{"compound": "Ag2TaBr8", "space_group": "P2/m", "method": "r2SCAN+rVV10", "DOS(E_F) [per eV per atom]": 0.14}
{"compound": "La9In4C", "space_group": "I4/m, tetragonal", "method": "r²SCAN", "avg. Bader charge (La) [e]": 1.06, "avg. Bader charge (In) [e]": -1.87, "avg. Bader charge (C) [e]": -2.00}
{"compound": "C17H15NO2S", "space_group": "P-1, triclinic", "method": "r2SCAN+rVV10", "mean Bader atomic volume of carbon [Å^3]": 10.1, "mean Bader atomic volume of hydrogen [Å^3]": 6.3, "mean Bader atomic volume of oxygen [Å^3]": 15.2, "mean Bader atomic volume of nitrogen [Å^3]": 13.8, "mean Bader atomic volume of sulfur [Å^3]": 26.1}
{"compound": "Ti4Rh3Pd", "space_group": "Pmma, orthorhombic", "method": "r²SCAN", "nearest-neighbour Ti–Rh distance [Å]": 2.64, "nearest-neighbour Ti–Pd distance [Å]": 2.69}
{"compound": "MnMo2F12", "space_group": "P-1", "method": "r2SCAN+U+rVV10", "band gap pressure coefficient [meV/GPa]": -26.1, "theoretical volume deformation potential of the band gap a_V [eV]": 0.53, "theoretical logarithmic volume derivative of the minimum direct bandgap [eV]": 0.50, "fractional change in magnetic moment per fractional change in volume": 0.02, "modulus of hydrostatic compression [GPa]": 20.3}
{"compound": "Sr2GaGeP", "space_group": "P21/m", "method": "r2SCAN+rVV10", "energy separation ΔE to the next valence band [eV]": 0.58}
{"compound": "CuFeIO6", "space_group": "Pc", "method": "r²SCAN", "zz component of the Cu electric-field-gradient tensor in its principal axis system [×10²¹ V/m²]": 19.0, "(V_xx − V_yy)/V_zz at the Cu site": 0.85, "unsigned quadrupole coupling constant (QCC) of Cu [MHz]": 101, "max. NQR freq. (Cu) [MHz]": 56.4, "zz component of the Fe electric-field-gradient tensor in its principal axis system [×10²¹ V/m²]": 2.21, "(V_xx − V_yy)/V_zz at the Fe site": 0.35}
{"compound": "SmGa", "space_group": "Cmcm, orthorhombic", "method": "r²SCAN", "shear modulus G [GPa]": 38.7, "modulus of elasticity in tension [GPa]": 96.9, "Poisson's coefficient ν": 0.25, "theoretical density [g/cc]": 7.22, "modulus of hydrostatic compression [GPa]": 65.3, "universal anisotropy index A^U": 0.37}
{"compound": "La3CTe", "space_group": "Pnma", "method": "r2SCAN+rVV10", "net magnetic moment μ [μB per atom]": 0.2}
{"compound": "MgIr2B2", "space_group": "Fddd", "method": "r²SCAN", "remark": "metallic, and in good metals electrons carry most of the heat", "B/G ratio": 3.36, "longitudinal wave velocity [km/s]": 5.00, "transverse speed of sound [km/s]": 2.31, "mean sound velocity v_m [km/s]": 2.60, "Debye temperature [K]": 324, "minimum lattice contribution to the thermal conductivity [W/(m K)]": 0.94}
{"compound": "BaSnSeS", "space_group": "P63mc, hexagonal", "method": "r2SCAN+rVV10", "ΔH_f [eV per atom]": -1.4}
{"compound": "LiGaI3", "space_group": "P21/m, monoclinic", "method": "r2SCAN+rVV10", "bulk elastic modulus [GPa]": 15}
{"compound": "TiVGa2", "space_group": "P4/mmm, tetragonal", "method": "r²SCAN", "V/N [A^3/atom]": 15}
{"compound": "MgSnSiO5", "space_group": "C2/c", "method": "r²SCAN", "zz component of the Si electric-field-gradient tensor in its principal axis system [×10²¹ V/m²]": -1.41, "(V_xx − V_yy)/V_zz at the Si site": 0.60}
{"compound": "CeAg3Cl8", "space_group": "R-3m, rhombohedral", "method": "r2SCAN+rVV10", "DOS(E_F) [per eV per atom]": 0.61}
{"compound": "FeNi6Pd", "space_group": "P-6m2, hexagonal", "method": "r²SCAN", "imaginary dielectric function ε_2 (interband only) at 3 eV": 13, "imaginary dielectric function ε_2 (interband only) at 5 eV": 5.4}
{"compound": "Y2Ru2Zn", "space_group": "C2/c, monoclinic", "method": "r²SCAN", "resistivity–mean free path product along the worst axis [×10⁻¹⁶ Ω m²]": 37.1, "spin polarization P of the electric current [%]": 3}
{"compound": "Ba2InSbSe5", "space_group": "Cmc21, orthorhombic", "method": "r2SCAN+rVV10", "VBM-referenced center of mass of the occupied Sb 5s partial DOS [eV]": -8.08, "5p-projected electron count per Sb site in the occupied bands": 2.4, "4p-projected electron count per Se site in the occupied bands": 4.9, "VBM-referenced center of mass of the occupied Se 4p partial DOS [eV]": -2.12}
{"compound": "2Ha-TaSe2", "method": "r2SCAN+rVV10", "in-plane (ab) hole effective mass [m0]": 1.2, "hole effective mass along the c axis [m0]": 2.9}
{"compound": "DyPdPb", "space_group": "P-62m", "method": "r²SCAN", "Dy-5d N(E_F) per eV per Dy atom": 0.35, "Pd-4d N(E_F) per eV per Pd atom": 0.11, "Pb-6s N(E_F) per eV per Pb atom": 0.032, "Pb-6p N(E_F) per eV per Pb atom": 0.22}
{"compound": "Au2AgIn", "space_group": "Pmmn", "method": "r²SCAN", "avg. Bader charge (Au) [e]": -0.48, "avg. Bader charge (Ag) [e]": 0.13, "avg. Bader charge (In) [e]": 0.82}
{"compound": "Sr2Ir3Sb4", "space_group": "Fmmm, orthorhombic", "method": "r²SCAN", "unsigned quadrupole coupling constant (QCC) of Sb [MHz]": 298, "max. NQR freq. (Sb) [MHz]": 89.1}
{"compound": "MgCuZn", "space_group": "Imma, orthorhombic", "method": "r²SCAN", "V/N [A^3/atom]": 15}
{"compound": "CeU2O6", "space_group": "Immm", "method": "r2SCAN+U", "ΔH_f [eV per atom]": -3.7}
{"compound": "C40H28MnN2O6", "space_group": "P-1, triclinic", "method": "r2SCAN+rVV10", "m*_DOS (electrons) [m0]": 1.8, "CB effective density of states at 300 K [per cm³]": 6.2e+19, "E(next same-spin CB) − E(lowest CB) [eV]": 0.26, "ΔE from CBM to opposite-spin CBM [eV]": 0.04, "density-of-states mass m_d* for holes [m0]": 12, "N_V (300 K) [per cm³]": 1.1e+21}
{"compound": "Pt4Ag5", "space_group": "Cm", "method": "r²SCAN", "elastic constant C44 [GPa]": 54.6, "elastic constant C55 [GPa]": 42.8, "elastic constant C66 [GPa]": 35.7, "elastic constant C15 [GPa]": 13.2, "elastic constant C25 [GPa]": 13.3, "elastic constant C35 [GPa]": -17.3}
{"compound": "Ca2PtAl3", "space_group": "R-3m, rhombohedral", "method": "r²SCAN", "unsigned quadrupole coupling constant (QCC) of Al [MHz]": 3.21, "max. NQR freq. (Al) [MHz]": 0.904}
{"compound": "Ba2Pt4ZnSb3", "space_group": "P-4m2, tetragonal", "method": "r²SCAN", "real part of the dielectric function at 633 nm": 0.78, "ε_2 at 633 nm": 17}
{"compound": "MgPd6Pt", "space_group": "Fm-3m, cubic", "method": "r²SCAN", "V/N [A^3/atom]": 15}
{"compound": "Zr6SiTe2", "space_group": "P-62m, hexagonal", "method": "r²SCAN", "bare plasma frequency ω_pl [eV]": 2.08, "root mean square (RMS) electron velocity on the Fermi surface [×10⁵ m/s]": 2.28, "product of resistivity and mean free path [×10⁻¹⁶ Ω m²]": 28.9, "minimum plasma frequency [eV]": 2.01, "largest intraband plasma frequency [eV]": 2.11, "electrical resistivity times electron mean free path (ρ·λ) for transport along the best axis [×10⁻¹⁶ Ω m²]": 28.7}
{"compound": "AgCr2S4", "space_group": "C2/m, monoclinic", "method": "r²SCAN", "Ag-4d N(E_F) per eV per Ag atom": 0.22, "Cr-3d N(E_F) per eV per Cr atom": 0.39, "S-3p N(E_F) per eV per S atom": 0.42}
{"compound": "V4Fe5Zn", "space_group": "P4/mmm, tetragonal", "method": "r²SCAN", "net magnetic moment μ [μB per atom]": 0.0}